DFT results

crystal	symmetry	case	theory	remark	result
α-Ge	-	In_{Ge}–In_{Ge} pair, total spin moment of 1 μB in the -1 charge state and 0 μB in the -2 charge state	r2SCAN	the pair isn't bound at some charges; one charge would lose its carrier to a band	mass-weighted displacement ΔQ between charge states -1 and -2 2.10 amu^½ Å; max. atomic displacement, -1/-2 0.06 angstrom
baddeleyite-type HfO2	-	H_{i}–Sn_{Hf} pair, total spin moment of 0 μB in the +1 charge state and 1 μB in the 0 charge state	HSE06	one charge is never the lowest (negative U)	mass-weighted displacement ΔQ between charge states +1 and 0 2.06 amu^½ Å; max. atomic displacement, +1/0 0.17 angstrom
C-type Y2O3	-	Hf_{Y} defect, at the Y site with 6 O neighbors (average distance 2.28 Å), spin moment 1 μB in the 0 charge state and 0 μB in the -1 charge state, with the 0 charge state in a metastable structure	HISS	-	mass-weighted displacement ΔQ between charge states 0 and -1 4.60 amu^½ Å; max. atomic displacement, 0/-1 0.35 angstrom
4H-SiC	-	v_{C}–Al_{Si} pair, h site of Si, k site of C, net magnetization 0 μB in the -1 charge state and 1 μB in the -2 charge state, -1 charge state in a metastable structure	HISS	the spin is unsure	mass-weighted displacement ΔQ between charge states -1 and -2 2.04 amu^½ Å; max. atomic displacement, -1/-2 0.24 angstrom
zinc-blende GaAs	F-43m, cubic	Ta_{Ga} defect, total spin moment of 1 μB in the +1 charge state and 2 μB in the 0 charge state	DD-r2SCAN	-	mass-weighted displacement ΔQ between charge states +1 and 0 1.27 amu^½ Å; max. atomic displacement, +1/0 0.04 angstrom
C	Fd-3m, cubic	Mg_{C} defect, total spin moment of 1 μB in the -1 charge state and 0 μB in the -2 charge state	HISS	-	mass-weighted displacement ΔQ between charge states -1 and -2 0.39 amu^½ Å; max. atomic displacement, -1/-2 0.07 angstrom
wurtzite GaN	-	Zn_{Ga}–Li_{Ga} pair, spin-polarized, total moment 1 μB at charge state 0 and 2 μB at charge state -1, not the lowest-energy structure but a metastable one at charge state -1	HSE06	-	mass-weighted displacement ΔQ between charge states 0 and -1 3.24 amu^½ Å; max. atomic displacement, 0/-1 0.32 angstrom
diamond cubic Si	Fd-3m	Se on Si's site next to Te on Si's site, net spin 0 μB at charge +2 and 1 μB at charge +1	HISS	-	mass-weighted displacement ΔQ between charge states +2 and +1 0.81 amu^½ Å; max. atomic displacement, +2/+1 0.07 angstrom
hafnon (HfSiO4)	-	Sn_{Hf} defect, total spin moment of 1 μB in the -1 charge state and 0 μB in the -2 charge state	r2SCAN	one charge is never the lowest (negative U)	mass-weighted displacement ΔQ between charge states -1 and -2 2.06 amu^½ Å; max. atomic displacement, -1/-2 0.12 angstrom
interstitial Si near the interface of SiO2 on Si(001) (model 3)	-	depth of 1.0 Å in amorphous SiO2 from interface 1, 3 O neighbor(s) in charge state +2, 1 H and 3 Si neighbor(s) in charge state 0	HSE06	one site in one model; one charge is only metastable; includes a wider rearrangement of the stack; the defect moves or rebonds away from this site; this method missed its lab check; includes rebonding	mass-weighted displacement ΔQ between charge states +2 and 0 24.2 amu^½ Å
oxygen interstitial near the heterointerface of an amorphous SiO2 film on amorphous InGaZnO4	-	interface #1, 4.7 Å into a-InGaZnO4, bonds: In ×1, O ×1, Zn ×1 for charge +2 and Ga ×1, In ×1, Zn ×1 for charge -2	HSE06	one site in one model; not converged with the cell's size; its depth differs with its charge; this method missed its lab check; includes rebonding	mass-weighted displacement ΔQ between charge states +2 and +1 17.7 amu^½ Å
rock-salt MgO	-	Nb_{Mg} defect, total spin moment of 2 μB in the +1 charge state and 3 μB in the 0 charge state	HISS	-	mass-weighted displacement ΔQ between charge states +1 and 0 1.09 amu^½ Å; max. atomic displacement, +1/0 0.10 angstrom
wurtzite AlN	P63mc	Re on Al's site, net spin 0 μB at charge 0 and 1 μB at charge -1, in a metastable form at charge -1	r2SCAN	-	mass-weighted displacement ΔQ between charge states 0 and -1 1.48 amu^½ Å; max. atomic displacement, 0/-1 0.13 angstrom
near-interface O_i at the GaN(0001)/HfO2 interface	-	0.3 Å into the GaN from interface 1, the Ga face, (0001), of GaN against HfO2, bonded to 1 Ga + 1 N at charge 0, bonded to 1 Ga + 2 Hf at charge -2	HSE06	one site in one model; the defect moves or rebonds away from this site; its depth differs with its charge; this method missed its lab check; includes rebonding	mass-weighted displacement ΔQ between charge states 0 and -2 11.8 amu^½ Å
Hf1 O4 Zr1	Pc, monoclinic	F_{O} defect, O site, CN = 1 Hf + 2 Zr, ⟨d⟩ = 2.11 Å, M = 1 μB (q = 0) and 0 μB (q = -1)	DD-r2SCAN	-	mass-weighted displacement ΔQ between charge states 0 and -1 4.72 amu^½ Å; max. atomic displacement, 0/-1 0.48 angstrom
bixbyite In2O3	Ia-3	Ga on In's site next to a vacancy of In, on the In site with 6 O neighbours at a mean 2.19 Å and the In site with 6 O neighbours at a mean 2.19 Å, net spin 1 μB at charge 0 and 0 μB at charge -1	HISS	-	mass-weighted displacement ΔQ between charge states 0 and -1 3.36 amu^½ Å; max. atomic displacement, 0/-1 0.14 angstrom
wurtzite ZnO	-	P_{O} defect, total spin moment of 0 μB in the +1 charge state and 1 μB in the 0 charge state	DD-r2SCAN	one charge is never the lowest (negative U)	mass-weighted displacement ΔQ between charge states +1 and 0 8.69 amu^½ Å; max. atomic displacement, +1/0 0.97 angstrom
monoclinic ZrO2	P21/c	As on O's site, on the O site with 3 Zr neighbours at a mean 2.09 Å, net spin 1 μB at charge +6 and 0 μB at charge +5, in a metastable form at charge +5	HISS	it has rearranged away from the named sites; one charge is never the lowest (negative U); an unsure charge correction	mass-weighted displacement ΔQ between charge states +6 and +5 3.74 amu^½ Å; max. atomic displacement, +6/+5 0.37 angstrom
beta-Si3N4	P63/m, hexagonal	C_{Si}–C_{Si} pair, spin-polarized, total moment 1 μB at charge state +1 and 0 μB at charge state 0, not the lowest-energy structure but a metastable one at charge state +1	HSE06	the pair isn't bound at some charges	mass-weighted displacement ΔQ between charge states +1 and 0 1.19 amu^½ Å; max. atomic displacement, +1/0 0.14 angstrom
zinc-blende GaP	F-43m	Mo on Ga's site, net spin 1 μB at charge 0 and 0 μB at charge -1	DD-r2SCAN	-	mass-weighted displacement ΔQ between charge states 0 and -1 0.95 amu^½ Å; max. atomic displacement, 0/-1 0.03 angstrom
Ga vacancy near the interface of coherently strained Al0.5Ga0.5N on GaN(0001)	-	GaN side of interface 1, the Ga-face (0001) of GaN facing Al0.5Ga0.5N, 1.0 Å in, 4 N neighbours	HSE06	one site in one model; the defect moves or rebonds away from this site; includes a wider rearrangement of the stack; this method missed its lab check; includes rebonding	mass-weighted displacement ΔQ between charge states +3 and 0 11.7 amu^½ Å
hexagonal GeO2	-	Mg_{Ge} defect, spin-polarized, total moment 4 μB at charge state +2 and 3 μB at charge state +1, not the lowest-energy structure but a metastable one at charge state +1	HSE06	it has rearranged away from the named sites; the same atoms are lower as another defect; the spin is unsure	mass-weighted displacement ΔQ between charge states +2 and +1 3.33 amu^½ Å; max. atomic displacement, +2/+1 0.23 angstrom
zinc-blende SiGe	F-43m, cubic	O_{i}–v_{Si} pair, ordered-alloy cell, N↑ − N↓ equivalent to 1 μB with defect charge -1 and 0 μB with defect charge -2	r2SCAN	the same atoms are lower as another defect	mass-weighted displacement ΔQ between charge states -1 and -2 2.23 amu^½ Å; max. atomic displacement, -1/-2 0.12 angstrom
O interstitial at SiO2/4H-SiC interfaces on the two polar faces	-	0.3 Å from interface 1 into the 4H-SiC, Si-face (0001) 4H-SiC in contact with SiO2, 1×C + 1×Si bonds for Q = 0, 4×Si bonds for Q = -2	HSE06	one site in one model; one charge is only metastable; its depth differs with its charge; this method missed its lab check; includes rebonding	mass-weighted displacement ΔQ between charge states 0 and -1 17.4 amu^½ Å
Mg substituting for In near the a-HfO2/a-In3GaZn2O8 interface	-	6-coordinated site (all O) in amorphous In3GaZn2O8, 1.1 Å away from interface 2	HSE06	one site in one model; a metastable level; the glass itself may hold the carrier; involves a charge at which the stack's own anions bond to each other; not converged with the cell's size; this method missed its lab check; includes rebonding	mass-weighted displacement ΔQ between charge states +1 and 0 10.4 amu^½ Å
N2 O1 Si2	Cmc21, orthorhombic	Cr_{Si} defect, total spin moment of 3 μB in the -1 charge state and 4 μB in the -2 charge state	r2SCAN	-	mass-weighted displacement ΔQ between charge states -1 and -2 1.76 amu^½ Å; max. atomic displacement, -1/-2 0.19 angstrom
quartz (SiO2)	P3221, trigonal	As_{Si}–Al_{Si} pair, total spin moment of 1 μB in the +1 charge state and 0 μB in the 0 charge state	r2SCAN	-	mass-weighted displacement ΔQ between charge states +1 and 0 1.26 amu^½ Å; max. atomic displacement, +1/0 0.10 angstrom
hydrogen interstitial near the interface between orthorhombic Hf0.5Zr0.5O2(100) and amorphous SiO2	-	6.2 Å on the Hf0.5Zr0.5O2 (orthorhombic) side of interface 2, bonded to 1 oxygen at charge +1 but to 1 hafnium and 1 zirconium at charge -1	HSE06	one site in one model; its depth differs with its charge; this method missed its lab check; includes rebonding	mass-weighted displacement ΔQ between charge states +1 and -1 7.4 amu^½ Å
α-Al2O3	R-3c	F on O's site next to a vacancy of O, net spin 0 μB at charge +3 and 1 μB at charge +2, in a metastable form at charge +2	DD-r2SCAN	the pair isn't bound at some charges	mass-weighted displacement ΔQ between charge states +3 and +2 2.09 amu^½ Å; max. atomic displacement, +3/+2 0.23 angstrom
Ga1 In1 O4 Zn1	P2/m, monoclinic	N_{O}–Mg_{Zn} pair, cation-ordered structure, O site coordinated by 2 Ga + 2 Zn, average distance 1.99 Å, total magnetic moment 2 μB for q = +3 and 1 μB for q = +2, metastable configuration for q = +3	r2SCAN	one charge is never the lowest (negative U); the pair isn't bound at some charges; one charge would lose its carrier to a band	mass-weighted displacement ΔQ between charge states +3 and +2 3.02 amu^½ Å; max. atomic displacement, +3/+2 0.17 angstrom
cubic InP	F-43m, cubic	In_{i} defect, total spin moment of 1 μB in the +2 charge state and 0 μB in the +1 charge state	r2SCAN	-	mass-weighted displacement ΔQ between charge states +2 and +1 1.62 amu^½ Å; max. atomic displacement, +2/+1 0.07 angstrom
Ga vacancy near the interface of coherently strained Al0.25Ga0.75N on GaN(0001)	-	1.6 Å into Al0.25Ga0.75N from interface 1, Ga-face (0001) GaN against Al0.25Ga0.75N, site bonded to 4 N	HSE06	one site in one model; the defect moves or rebonds away from this site; this method missed its lab check; includes rebonding	mass-weighted displacement ΔQ between charge states +3 and 0 11.5 amu^½ Å